With r2SCAN+rVV10, we obtain for Hg7SnP4Br6 (space group P213) a per-atom electron population of the occupied Br(4p) states of 5.6 and a centroid of the occupied Br 4p PDOS (E_VBM = 0) of -1.62 eV. Calculations on Ag4GeO4 (space group P-1) with DFT (r2SCAN) yield a per-atom electron population of the occupied Ag(4d) states of 9.8, a centroid of the occupied Ag 4d PDOS (E_VBM = 0) of -2.65 eV, a per-atom electron population of the occupied Ge(4s) states of 0.5, a centroid of the occupied Ge 4s PDOS (E_VBM = 0) of -8.00 eV, a per-atom electron population of the occupied Ge(4p) states of 1.0 and a centroid of the occupied Ge 4p PDOS (E_VBM = 0) of -5.09 eV. With DFT (r2SCAN), we obtain for tetragonal CuNi4Y2Ge3 (space group No. 115) a per-atom electron population of the occupied Y(4d) states of 2.1, a centre of gravity of the occupied Y 4d states with respect to the Fermi energy of -2.70 eV, a per-atom electron population of the occupied Ni(3d) states of 8.9, a centre of gravity of the occupied Ni 3d states with respect to the Fermi energy of -2.02 eV, a per-atom electron population of the occupied Cu(3d) states of 9.7 and a centre of gravity of the occupied Cu 3d states with respect to the Fermi energy of -3.10 eV. With DFT (r2SCAN), we obtain for monoclinic Bi2Sr4O9 (space group No. 14) a per-atom electron population of the occupied Bi(6s) states of 1.0, a centroid of the occupied Bi 6s PDOS (E_VBM = 0) of -8.15 eV, a per-atom electron population of the occupied Bi(6p) states of 1.1, a centroid of the occupied Bi 6p PDOS (E_VBM = 0) of -3.32 eV, a per-atom electron population of the occupied O(2p) states of 5.1 and a centroid of the occupied O 2p PDOS (E_VBM = 0) of -1.27 eV. Calculations on Cs3Pb2I7 (space group I4/mmm) with r2SCAN+rVV10 yield a per-atom electron population of the occupied Cs(5p) states of 6.0, a centroid of the occupied Cs 5p PDOS (E_VBM = 0) of -8.16 eV, a per-atom electron population of the occupied Pb(6s) states of 2.0, a centroid of the occupied Pb 6s PDOS (E_VBM = 0) of -7.15 eV, a per-atom electron population of the occupied Pb(6p) states of 1.7 and a per-atom electron population of the occupied I(5p) states of 5.5. Calculations on monoclinic Ga5Zn2Sc4 (space group No. 10) with DFT (r2SCAN) yield a per-atom electron population of the occupied Ga(4p) states of 2.4 and a centre of gravity of the occupied Ga 4p states with respect to the Fermi energy of -2.83 eV. With DFT (r2SCAN), we obtain for tetragonal Pt3NbLa2Si4 (space group No. 115) a per-atom electron population of the occupied La(5d) states of 2.2, a centre of gravity of the occupied La 5d states with respect to the Fermi energy of -2.95 eV, a per-atom electron population of the occupied La(4f) states of 0.2, a centre of gravity of the occupied La 4f states with respect to the Fermi energy of -2.06 eV, a per-atom electron population of the occupied Nb(4d) states of 4.3 and a centre of gravity of the occupied Nb 4d states with respect to the Fermi energy of -2.24 eV. Calculations on orthorhombic Zn5AuY6 (space group No. 65) with DFT (r2SCAN) yield a per-atom electron population of the occupied Y(4d) states of 2.4, a centre of gravity of the occupied Y 4d states with respect to the Fermi energy of -1.89 eV, a per-atom electron population of the occupied Au(5d) states of 9.5, a centre of gravity of the occupied Au 5d states with respect to the Fermi energy of -5.13 eV, a per-atom electron population of the occupied Zn(3d) states of 9.9 and a centre of gravity of the occupied Zn 3d states with respect to the Fermi energy of -7.23 eV.